DFT results

SevenNet-l3i5 (machine-learned potential) gives K4ZnP2 [R-3m] (+1% biaxial strain in the (0001) plane, other dimensions held) a strain energy of 0.914 meV atom⁻¹ and an average in-plane stress (tensile positive) of 0.413 GPa.

PET-OMAD-S (machine-learned potential) gives Ba2TiSnO6 [Pmm2, orthorhombic] (ε_[001] = -1.6%, uniaxial) a strain energy of 1.881 meV atom⁻¹ and an applied uniaxial stress (σ > 0 for tension) of -2.865 GPa.

EAM (force field) gives Co2PdPtNi2 [P3m1] (-0.8% uniaxial strain along [0001]) a strain energy of 0.519 meV atom⁻¹ and an applied uniaxial stress (σ > 0 for tension) of -1.690 GPa.

PBE predicts that KNaPt4Se3S3 [Cm] (+0.8% biaxial strain in the (001) plane) has a strain energy of 0.784 meV atom⁻¹ and an average in-plane stress (tensile positive) of 0.752 GPa.

PET-OMat-S (machine-learned potential) predicts that PbSnSTe [R3m, rhombohedral] ((11-20) in-plane biaxial strain of -1.2%) has a strain energy of 1.577 meV atom⁻¹ and an average in-plane stress (tensile positive) of -0.778 GPa.

SevenNet-l3i5 (machine-learned potential) gives ordered Sn0.25Ge0.125Si0.625 [Pm, monoclinic] ((100) in-plane biaxial strain of +3%) a strain energy of 16.19 meV atom⁻¹ and an average in-plane stress (tensile positive) of 3.477 GPa.

PET-MAD-S 1.6 (machine-learned potential) predicts that MoB2 [P63/mmc] (+1.5% uniaxial strain along [1-100]) has a strain energy of 2.944 meV atom⁻¹ and an applied uniaxial stress (σ > 0 for tension) of 6.776 GPa.

PBE predicts that Si4Ge3C [P-43m] (+3% biaxial strain in the (001) plane) (remark: doubtful: it includes the strain energy of another functional's geometry) has a strain energy of -1.387 meV atom⁻¹.

rigid-ion Morse (force field) predicts that ordered Mg0.5Zn0.5O [Ima2, orthorhombic] (ε_[010] = +0.75%, uniaxial) has a strain energy of 0.171 meV atom⁻¹ and an applied uniaxial stress (σ > 0 for tension) of 0.622 GPa.

PET-OMAD-S+D3(BJ) (machine-learned potential) gives BaAlSiH [P3m1, trigonal] ((10-10) in-plane biaxial strain of +2%) a strain energy of 4.692 meV atom⁻¹ and an average in-plane stress (tensile positive) of 1.886 GPa.

PBE gives a two-dimensional structure of ZrSnTe4 (under an in-plane biaxial strain of +2%) a strain energy of 5.291 meV atom⁻¹ and a mean in-plane stress (σxx + σyy)/2 (negative in compression) of 0.954 N/m.

PBE+D3(BJ) predicts that WMoSe4 [P-3m1] (+4.5% biaxial strain in the (0001) plane, other dimensions held) has a strain energy of 52.19 meV atom⁻¹ and an average in-plane stress (tensile positive) of 8.707 GPa.

SevenNet-l3i5 (machine-learned potential) predicts that Hf2Ta3C5 [R-3m] (-2% biaxial strain in the (0001) plane) has a strain energy of 15.08 meV atom⁻¹ and an average in-plane stress (tensile positive) of -10.51 GPa.

GFN1-xTB (tight binding) gives 4H-Ge [P63/mmc] (-1.5% biaxial strain in the (0001) plane) a strain energy of 5.004 meV atom⁻¹ and an average in-plane stress (tensile positive) of -2.221 GPa.

PBEsol predicts that W2MoO9 [Cmmm] (+2% biaxial strain in the (010) plane) (remark: doubtful) has a strain energy of 16.88 meV atom⁻¹.

r2SCAN+D3(BJ) gives ordered MoS1.5Se0.5 [P2_1/m, monoclinic] ((001) in-plane biaxial strain of +1.2%) a strain energy of 4.160 meV atom⁻¹ and an average in-plane stress (tensile positive) of 3.122 GPa.

PBEsol predicts that Ti3O5 [C2/m] (-1% biaxial strain in the (100) plane) has a strain energy of 2.713 meV atom⁻¹ and an average in-plane stress (tensile positive) of -3.618 GPa.

SevenNet-l3i5+D3(BJ) (machine-learned potential) predicts that SrMnO3 [C2221] (+1.5% biaxial strain in the (001) plane) (remark: not the ground state) has a strain energy of 3.913 meV atom⁻¹ and an average in-plane stress (tensile positive) of 3.369 GPa.

PET-OMAD-S (machine-learned potential) gives Hf5NbN6 [P-3m1, trigonal] ((0001) in-plane biaxial strain of +1%) a strain energy of 2.940 meV atom⁻¹ and an average in-plane stress (tensile positive) of 4.138 GPa.

EAM (force field) gives Fe2PtPdNi4 [Pmmm] (+1% biaxial strain in the (001) plane) a strain energy of 0.901 meV atom⁻¹ and an average in-plane stress (tensile positive) of 1.181 GPa.

PET-OMAD-S (machine-learned potential) gives Ga3AsSb2 [Imm2, orthorhombic] (-2.4% strain along the [100] axis, no transverse cell relaxation) a strain energy of 4.830 meV atom⁻¹ and an applied uniaxial stress (σ > 0 for tension) of -2.501 GPa.

PET-OMat-S (machine-learned potential) gives FeCoB2 [Pmn2_1, orthorhombic] ((001) in-plane biaxial strain of -0.75%) a strain energy of 1.328 meV atom⁻¹ and an average in-plane stress (tensile positive) of -3.642 GPa.

PBEsol gives Na2Be3S4 [P-6m2, hexagonal] (+2.4% biaxial strain in (0001), no Poisson relaxation) a strain energy of 10.41 meV atom⁻¹ and an average in-plane stress (tensile positive) of 3.476 GPa.

PBE gives Lu2ScIn9 [P-3m1, trigonal] (-2.4% biaxial strain in (11-20), no Poisson relaxation) (remark: doubtful) a strain energy of 12.43 meV atom⁻¹.